Calculated properties

| Formula | Method | Remark | Result |
|---|---|---|---|
| Pb3O4(110)/MoSe2(0001) interface | r²SCAN+rVV10 | - | separation work 0.338 J m-2; closest atomic contact across the interface 3.46 Å; interface dipole (ID) -0.0722 eV |
| Pm-3m BaNbO3(100) on Fm-3m HgPo(100) | r²SCAN+rVV10 | - | separation work 1.59 J m-2; closest atomic contact across the interface 3.28 Å; contact potential difference -2.52 eV |
| MgS(100)/YCrO3(100) interface, fit 2 | r²SCAN+rVV10 | - | separation work 0.949 J m-2; closest atomic contact across the interface 2.07 Å; interface dipole (ID) 0.194 eV |
| Fm-3m CaO(100) on C2/m In2Ge2O7(110), fit 2 | r²SCAN+rVV10 with HSE06 band edges | - | VBO (film − the substrate) 1.19 eV; CBO (film − the substrate) 2.63 eV |
| I4/mmm TiAl3(112) on R-3c LaAlO3(10-14) | r²SCAN+rVV10 | - | closest atomic contact across the interface 1.83 Å; interface dipole (ID) 1.06 eV |
| Fm-3m YP(100) on Fm-3m RbF(100) | r²SCAN+rVV10 | this method failed a lab check: work of separation | separation work 0.698 J m-2 |
| PtTeSe/Mo0.25W0.75S2 van der Waals heterostructure | HSE06 with r²SCAN's spin-orbit shift | - | theoretical bandgap of the bottom layer 2.05 eV; theoretical bandgap of the top layer 1.13 eV |
| CdTe(110)–Ir interface | r2SCAN | - | interfacial energy 1.54 J m-2 |
| SrHfO3(010)/CaS(100) interface | r²SCAN+rVV10 | - | separation work 1.82 J m-2; closest atomic contact across the interface 2.44 Å; interface dipole (ID) -0.441 eV |
| AlInN2(100) [wurtzite (11-20)] on a BeTe(110) substrate | r²SCAN+rVV10 with HSE06 band edges | - | VBO (film − the substrate) -0.896 eV; CBO (film − the substrate) -0.765 eV |
| KI(100)/Si(100) interface, fit 3 | r²SCAN+rVV10 | - | closest atomic contact across the interface 2.78 Å; interface dipole (ID) -1.75 eV |
| AlOCl/MoS2 van der Waals heterostructure | HSE06 with r²SCAN's spin-orbit shift | - | theoretical bandgap of the bottom layer 2.07 eV; theoretical bandgap of the top layer 7.51 eV |
| Si0.34375Ge0.65625/Si0.71875Ge0.28125 on Si0.34375Ge0.65625(001) | HSE06 with spin–orbit coupling | - | CBO (second layer − the first layer) -0.369 eV; VBO (first layer − the second layer) 0.217 eV; theoretical bandgap of the first layer 0.937 eV; theoretical bandgap of the second layer 0.785 eV |
| PdS2 on MgAl2Se4 | r²SCAN+rVV10 with HSE06 band edges | this method failed a lab check: barrier for holes | VBO (bottom layer − the top layer) 0.805 eV |
| P3121 B2O3(01-11) on Fd-3m C(111) | r²SCAN+rVV10 with HSE06 band edges | - | VBO (film − the substrate) -2.70 eV; CBO (film − the substrate) 0.513 eV |
| In0.125Al0.875As0.3125Sb0.6875/InAs0.8125P0.125Sb0.0625 on GaP0.0625Sb0.9375(110) | HSE06 with spin–orbit coupling | - | CBO (second layer − the first layer) -1.26 eV; VBO (first layer − the second layer) 0.0929 eV; theoretical bandgap of the first layer 1.49 eV; theoretical bandgap of the second layer 0.322 eV |
| cubic ZrO2(110) on an YNiBi(110) substrate | r²SCAN+rVV10 with HSE06 band edges | - | VBO (film − the substrate) -4.42 eV; CBO (film − the substrate) 0.358 eV |
| P21/m HfSe3(101) on C2/c LaNbO4(010) | r²SCAN+rVV10 with HSE06 band edges | - | VBO (film − the substrate) 3.38 eV; CBO (film − the substrate) -1.05 eV |
| BaWO4(112) on a Cu2ZnSnS4(001) substrate, fit 3 | r²SCAN+rVV10 with HSE06 band edges | - | VBO (film − the substrate) -3.49 eV; CBO (film − the substrate) 1.40 eV |
| VN(100)/Ba2ZrO4(001) interface | r²SCAN+rVV10 | - | closest atomic contact across the interface 2.21 Å; interface dipole (ID) 2.64 eV |
| P6/mmm TaB2(10-11) on Fm-3m PbS(100) | r²SCAN+rVV10 | - | closest atomic contact across the interface 1.91 Å; interface dipole (ID) 0.857 eV |
| GeBi2Te4/SnSe2 van der Waals heterostructure | r²SCAN+rVV10 | - | binding energy per unit area 13.8 meV Å⁻²; interlayer distance d 3.52 Å; interfacial dipole shift -0.149 eV |
| Au(111)/AlF3(01-12) interface | r²SCAN+rVV10 | this method failed a lab check: work of separation | separation work 0.298 J m-2 |
| Ag2MoO4(111)/WSe2(0001) interface | r²SCAN+rVV10 | - | separation work 0.536 J m-2; closest atomic contact across the interface 2.49 Å; interface dipole (ID) 1.65 eV |
| WC on Ge(110) | r²SCAN with HSE06 band edges | this method failed a lab check: a barrier's change between two nitrides or other such compounds on Si or Ge | Schottky barrier height for electrons 0.456 eV; Schottky barrier height for holes 0.196 eV |
| ZnCr2O4(100)/MgO(100) interface | r²SCAN+rVV10 | - | separation work 1.27 J m-2; closest atomic contact across the interface 1.97 Å; interface dipole (ID) 1.35 eV |
| CaTe(100) on a CaMg2Bi2(01-11) substrate, fit 4 | r²SCAN+rVV10 with HSE06 band edges | - | VBO (film − the substrate) -0.182 eV; CBO (film − the substrate) 1.27 eV |
| T2-phase sodium niobate | r2SCAN | - | modulus of rigidity 112 GPa; modulus of elasticity in tension 269 GPa |
| Ni(001) on V2O5(001) (shcherbinaite structure) | r²SCAN+rVV10 with HSE06 band edges | - | Schottky barrier height for electrons 0.604 eV |
| YB4(001)/PdCoO2(01-15) interface | r²SCAN+rVV10 | - | separation work 3.93 J m-2; closest atomic contact across the interface 2.06 Å; contact potential difference -1.05 eV |
| AlP(001)–Os interface | r2SCAN | - | interfacial energy 1.87 J m-2 |
| SrH2(100)/AlGaN2(100) [wurtzite (11-20)] interface | r²SCAN+rVV10 | - | separation work 2.28 J m-2; closest atomic contact across the interface 1.69 Å; interface dipole (ID) -1.23 eV |